Simulation summary

Within r²SCAN ΔSCF on r²SCAN+rVV10 geometries, a surface Hf atom (bonded to 6 O, and to O of the adsorbate; 1.5 Å below the adsorbate-free surface's top heavy atom) beside the adsorbed product of the step O-H* + O-MoO2Cl* → (O)2MoO2* + HCl (earlier: MoO2Cl2 binds at O-H and loses Cl as HCl) on hydroxylated m-HfO2(-111) with terminal and bridging OH coverages of 2.3 and 2.3 nm⁻² (surface concentration Γ = 0.76 nm⁻²) (remark: its lab check passed, but had no case like this; its calibration, in a metal, may not carry over; the product may have lower forms; less sure for a transition metal in a compound) is found to have a Hf 4f7/2 core ionization energy (relative to the vacuum level of the surface with no adsorbate, calibrated using one experimental peak) of 21.40 eV.
Within TASK on r²SCAN geometries, BP (F-43m) with 6.25% of the P atoms replaced by O (2.7×10²¹ cm⁻³) (regular array of uncharged dopant atoms, r2SCAN-optimized cell of the undoped host, site point group 3m, spin-orbit effects omitted) (remark: not checked against measurements; one dopant per cell can't show mixed charge states) is found to have a host-band free-carrier count per dopant of 0.00.
Within HSE06 ΔSCF on r²SCAN geometries, an In atom (neighbours O at 2.10, 2.16, 2.16, 2.45 and 2.47 Å; H at 1.83 Å; nearest metal Zn at 3.03 Å; 1.83 Å from the defect) at an O vacancy holding two H (charge 0; as two H on metals; the missing O was bonded to 4 In; nearest metals In at 2.2 Å, In at 2.3 Å, In at 2.4 Å, In at 2.8 Å and Zn at 3.0 Å) in amorphous In-Ga-Zn oxide (In:Ga:Zn = 2:1:3) (remark: not checked against measurements; a learned potential made the glass) is found to have a ΔBE(In 3d) relative to the In mean in the defect-free film of -0.13 eV.
diffusion of Ru along the fcc Ir Σ5 (310)[001] symmetric tilt GB was studied in RPBE (remark: the same calculation in r2SCAN missed its lab check), where its Ru interstitial/interstitialcy migration energy, [001] direction equals 0.67 eV and its Ru interstitial/interstitialcy migration energy, [1-30] direction equals 0.63 eV.
Within HSE, Sb at the Ga position (SbGa) in β-gallia (charge +1, spin 1/2, on the Ga site with 6 O at a mean 2.00 Å, about Cs symmetry, nucleus: O with 2 Ga at 1.86 to 1.99 Å and 1 Sb at 2.05 Å, 2.05 Å from the atom with the most spin, mean of 2 alike) (remark: this charge is never the stable one) is found to have a ¹⁷O isotropic hyperfine coupling constant of -108 MHz, a uniaxial hyperfine constant b of the oxygen-17 nucleus (A∥ = a + 2b) of -16.5 MHz, an eQV_zz/h at the ¹⁷O nucleus of 5.58 MHz, a nuclear quadrupole coupling asymmetry η of 0.30, an atomic spin population (Voronoi partitioning) of 0.102 electrons and a net s-electron spin within the atom's projector augmented-wave sphere of 0.012 electrons.
Within PBE0-D3(BJ)/SMD//B3LYP-D4 with 12 explicit outer waters, the aqueous equilibrium [Au(NH2OH)(H2O)]⁺ + NH2OH ⇌ [Au(NH2OH)2]⁺ + H2O (ligand, in any protonation state: hydroxylamine) (remark: the same calculation in ωB97M-V/SMD missed its lab check; the method's mean absolute error on like measurements is 3.3 log units) is found to have a common logarithm of the equilibrium binding constant at 25 °C of 8.4.
Within transition-state theory on PBEsol with r²SCAN+rVV10's prefactor, a single Cl atom adsorbed on Au(100) (remark: the same calculation in r2SCAN+rVV10 missed its lab check on barriers; only a scale, as the barrier is under 3 kT) is found to have a hopping rate per path in the easiest direction at 400 °C of 2.3e+11 s⁻¹.
diffusion of O along the fcc Cu Σ5 (210)[001] symmetric tilt GB was studied in GGA-PBEsol (remark: the same calculation in r2SCAN missed its lab check), where its energy of the segregated solute minus that at its most stable site in bulk Cu equals -1.17 eV.
polar orthorhombic (Pca21) Hf0.75Zr0.25O2 with Si on 6.25% of the cation sites (stress-free, one quasi-random Hf23Zr7Si2O64 cell) was studied in HSE, where its one third of the trace of the static dielectric tensor at fixed strain equals 25.3, its static dielectric constant for E ∥ a (long axis), clamped cell equals 18.8, its b-axis static k value at fixed strain equals 27.2 and its clamped static relative permittivity along the polar axis c equals 30.0.
Within PBEsol on r²SCAN+rVV10 geometries, a P-3m1 hexagonal La2O3 (11-20) film, free-standing, 8 cation layers (indexed in a 3.9 × 3.9 × 6.1 Å basis, double-sided H2O adsorption, 4 per side per 41 Å² cell) (remark: not checked against measurements; some molecules are loosely bound and turn easily; sensitive to the arrangement of H) is found to have a size of the vacuum-level shift from one face to the other of 0.17 eV.
Within binary-encounter-Bethe (BEB) theory on Hartree-Fock orbitals with an ωB97M-V threshold, gaseous Ga(allyl)3 (name: tris(allyl)gallium) (remark: this method missed its lab check) is found to have a peak electron-impact total ionization cross section (TICS) of 25.2 Å².
Within HSE06 on r²SCAN geometries, an O atom (bonded to 4 In; 3.25 Å from the defect) at two interstitial H from a split H2 (charge 0; as one H on metal and a hydroxyl; the metals nearest to either H are In at 1.9 Å, In at 2.4 Å, Ga at 2.4 Å, In at 2.5 Å and In at 2.9 Å) in amorphous oxide of In and Ga in the atomic ratio 3:1 (remark: such values missed their lab check; a learned potential made the glass) is found to have a NQCC C_Q for ¹⁷O of 2.62 MHz.